Compound  Symmetry  Theory  Density of states within about 0.4 eV of the Fermi level [states/eV per atom]
Ru4Rh3Ni  P-6m2  PBEsol  1.181